* (100)-oriented Si slab with a 2×1 reconstruction and every dimer atom singly terminated by Cl, one impact of a neutral 75 eV Ar atom, incident along the normal, aimed at a point 0.1 Å from the highest atom, which is Cl, on a line that passes 0.10 Å from Cl 1.9 Å above the top and 0.67 Å from Si at the top, slab at 0 K: r²SCAN+rVV10 on r²SCAN geometries (remark: not checked against measurements; the slab is thin for this impact; not converged with the k-mesh; a longer run might end differently; one trajectory, not a mean) lasting energy change (of the relaxed slab and whatever left it, at rest, over the untouched slab and the free projectile) 17.57 eV